Simulation summary

hybrid DFT (HSE06) run on β-Si3N4 (P6_3/m), complex formed by interstitial O and interstitial O, total magnetic moment 0 μB for q = 0 and 1 μB for q = -1, metastable configuration at q = -1 (remark: a lower electronic state was found; such values missed their lab check) finished: lattice relaxation energy in charge state 0, starting from the relaxed structure of charge state -1 = 1.35 eV, Huang–Rhys factor in charge state 0, starting from the geometry of charge state -1 = 31, effective phonon energy ħΩ in charge state 0, along the 0/-1 configuration coordinate = 39 meV, lattice relaxation energy in charge state -1, starting from the relaxed structure of charge state 0 = 1.37 eV, Huang–Rhys factor in charge state -1, starting from the geometry of charge state 0 = 30, effective phonon energy ħΩ in charge state -1, along the 0/-1 configuration coordinate = 40 meV
hybrid DFT (HSE06) run on cubic BAs, Nb-for-B substitution (remark: unreliable, as a larger cell changes the relaxation energy greatly) finished: relaxation energy for electron capture in charge state +1 = 0.83 eV, mean phonon energy ħω for electron capture at q = +1 = 17 meV
DD-r2SCAN run on diamond-cubic Ge (Fd-3m), complex formed by S at a substitutional site and interstitial F, spin-polarized, total moment 1 μB at charge state 0 and 0 μB at charge state -1 (remark: one charge is never the lowest (negative U); it has rearranged away from the named sites; such values missed their lab check) finished: lattice relaxation energy in charge state 0, starting from the relaxed structure of charge state -1 = 0.45 eV
DD-r2SCAN run on wurtzite AlN, Li-for-Al substitution, spin-polarized, total moment 2 μB at charge state 0 and 1 μB at charge state -1 (remark: such values missed their lab check) finished: lattice relaxation energy in charge state 0, starting from the relaxed structure of charge state -1 = 0.82 eV, Huang–Rhys factor in charge state 0, starting from the geometry of charge state -1 = 13, effective phonon energy ħΩ in charge state 0, along the 0/-1 configuration coordinate = 58 meV, lattice relaxation energy in charge state -1, starting from the relaxed structure of charge state 0 = 0.89 eV, Huang–Rhys factor in charge state -1, starting from the geometry of charge state 0 = 13, effective phonon energy ħΩ in charge state -1, along the 0/-1 configuration coordinate = 64 meV
HISS run on cubic diamond (C), complex formed by Be at a substitutional site and O at a substitutional site, spin-polarized, total moment 1 μB at charge state +1 and 0 μB at charge state 0 (remark: such values missed their lab check) finished: lattice relaxation energy in charge state +1, starting from the relaxed structure of charge state 0 = 0.38 eV, Huang–Rhys factor in charge state +1, starting from the geometry of charge state 0 = 3.5, effective phonon energy ħΩ in charge state +1, along the +1/0 configuration coordinate = 108 meV, lattice relaxation energy in charge state 0, starting from the relaxed structure of charge state +1 = 0.45 eV, Huang–Rhys factor in charge state 0, starting from the geometry of charge state +1 = 3.5, effective phonon energy ħΩ in charge state 0, along the +1/0 configuration coordinate = 128 meV
DD-r2SCAN run on 4H-SiC (P63mc), vanadium (V, which isn't a vacancy) on Si's site next to a vacancy of C, on the hexagonal site of C and the hexagonal site of Si, net spin 1 μB at charge 0 and 0 μB at charge -1 (remark: the spin is unsure; a lower electronic state was found; such values missed their lab check) finished: lattice relaxation energy in charge state 0, starting from the relaxed structure of charge state -1 = 0.59 eV, Huang–Rhys factor in charge state 0, starting from the geometry of charge state -1 = 14, effective phonon energy ħΩ in charge state 0, along the 0/-1 configuration coordinate = 39 meV, lattice relaxation energy in charge state -1, starting from the relaxed structure of charge state 0 = 0.68 eV, Huang–Rhys factor in charge state -1, starting from the geometry of charge state 0 = 14, effective phonon energy ħΩ in charge state -1, along the 0/-1 configuration coordinate = 46 meV
DD-r2SCAN run on m-ZrO2, Be-for-Zr substitution, total magnetic moment 0 μB for q = 0 and 1 μB for q = -1, metastable configuration at q = -1 (remark: it has rearranged away from the named sites; the same atoms are lower as another defect; one charge is never the lowest (negative U); from an extrapolated curve; such values missed their lab check) finished: lattice relaxation energy in charge state 0, starting from the relaxed structure of charge state -1 = 3.12 eV, lattice relaxation energy in charge state -1, starting from the relaxed structure of charge state 0 = 4.18 eV
HISS run on zinc blende Si0.5Ge0.5, complex formed by a Sb-for-Si substitution and the Si vacancy, ordered alloy, total magnetic moment 0 μB for q = +1 and 1 μB for q = 0 (remark: the same atoms are lower as another defect; a lower electronic state was found; the spin is unsure; such values missed their lab check) finished: lattice relaxation energy in charge state +1, starting from the relaxed structure of charge state 0 = 0.13 eV, Huang–Rhys factor in charge state +1, starting from the geometry of charge state 0 = 10, effective phonon energy ħΩ in charge state +1, along the +1/0 configuration coordinate = 13 meV, lattice relaxation energy in charge state 0, starting from the relaxed structure of charge state +1 = 0.14 eV, Huang–Rhys factor in charge state 0, starting from the geometry of charge state +1 = 11, effective phonon energy ħΩ in charge state 0, along the +1/0 configuration coordinate = 13 meV
DFT (r2SCAN) run on baddeleyite-type HfO2, complex formed by a Sn-for-Hf substitution and interstitial H, total magnetic moment 0 μB for q = -1 and 1 μB for q = -2, metastable configuration at q = -1 (remark: one charge is never the lowest (negative U); the pair isn't bound at some charges; such values missed their lab check) finished: lattice relaxation energy in charge state -1, starting from the relaxed structure of charge state -2 = 1.25 eV, Huang–Rhys factor in charge state -1, starting from the geometry of charge state -2 = 25, effective phonon energy ħΩ in charge state -1, along the -1/-2 configuration coordinate = 45 meV, effective phonon energy ħΩ in charge state -2, along the -1/-2 configuration coordinate = 35 meV
hybrid DFT (HSE06) run on antiferrodistortive SrTiO3, Ru-for-Ti substitution, spin-polarized, total moment 2 μB at charge state 0 and 1 μB at charge state -1 (remark: depends on the cell's size; may include a distortion of the host itself; such values missed their lab check) finished: lattice relaxation energy in charge state 0, starting from the relaxed structure of charge state -1 = 0.82 eV, Huang–Rhys factor in charge state 0, starting from the geometry of charge state -1 = 14, effective phonon energy ħΩ in charge state 0, along the 0/-1 configuration coordinate = 47 meV, lattice relaxation energy in charge state -1, starting from the relaxed structure of charge state 0 = 0.83 eV, Huang–Rhys factor in charge state -1, starting from the geometry of charge state 0 = 14, effective phonon energy ħΩ in charge state -1, along the 0/-1 configuration coordinate = 49 meV
HISS run on BN (F-43m), Cr on B's site, net spin 2 μB at charge +1 and 3 μB at charge 0 (remark: such values missed their lab check) finished: lattice relaxation energy in charge state +1, starting from the relaxed structure of charge state 0 = 0.70 eV, Huang–Rhys factor in charge state +1, starting from the geometry of charge state 0 = 9.2, effective phonon energy ħΩ in charge state +1, along the +1/0 configuration coordinate = 67 meV, lattice relaxation energy in charge state 0, starting from the relaxed structure of charge state +1 = 0.72 eV, Huang–Rhys factor in charge state 0, starting from the geometry of charge state +1 = 9.2, effective phonon energy ħΩ in charge state 0, along the +1/0 configuration coordinate = 69 meV
DD-r2SCAN run on α-quartz SiO2, oxygen divacancy, spin-polarized, total moment 0 μB at charge state +2 and 1 μB at charge state +1 (remark: one charge is never the lowest (negative U); an unsure charge correction; such values missed their lab check) finished: lattice relaxation energy in charge state +2, starting from the relaxed structure of charge state +1 = 1.74 eV, Huang–Rhys factor in charge state +2, starting from the geometry of charge state +1 = 45, effective phonon energy ħΩ in charge state +2, along the +2/+1 configuration coordinate = 33 meV, lattice relaxation energy in charge state +1, starting from the relaxed structure of charge state +2 = 1.81 eV, Huang–Rhys factor in charge state +1, starting from the geometry of charge state +2 = 38, effective phonon energy ħΩ in charge state +1, along the +2/+1 configuration coordinate = 42 meV